Computed values

monoclinic AlCuGe2N4 [Pc] | DFT-r2SCAN | density 5.54 g/cm³ | energy above competing phases 61 meV/atom | cohesive energy 4.74 eV/atom
hexagonal Ba2BiI4Rb3 [P6_3/mmc] | DFT-r2SCAN | density 4.16 g/cm³ | energy above competing phases 23 meV/atom | cohesive energy 3.01 eV/atom
NaMnO2 [C2/m] | r2SCAN+U+rVV10 | density 4.22 g/cm³ | energy above competing phases 43 meV/atom; vs observed: NaMnO2 (β, Pmmn): density = 4.2 g/cm³
LaAuSn [P63mc] | DFT-r2SCAN | density 9.53 g/cm³ | energy above competing phases -80 meV/atom | cohesive energy 4.49 eV/atom | states at Fermi level 0.11 per eV per atom
hexagonal Cl3CsPd [P6_3/mmc] | r2SCAN+rVV10 | density 4.26 g/cm³ | energy above competing phases 35 meV/atom | cohesive energy 3.23 eV/atom
β-GaLiO2 | DFT-r2SCAN | density 4.21 g/cm³ | energy above competing phases -87 meV/atom | cohesive energy 4.74 eV/atom; vs observed: density = 4.19 g/cm³ (orthorhombic, class 2mm)
CsZnRh2Te6 [P-31m] | DFT-r2SCAN | density 5.43 g/cm³ | energy above competing phases 158 meV/atom | cohesive energy 3.13 eV/atom | states at Fermi level 0.42 per eV per atom
rhombohedral BiEu2NaO6 [R3] | r2SCAN+rVV10 | density 7.24 g/cm³ | cohesive energy 4.78 eV/atom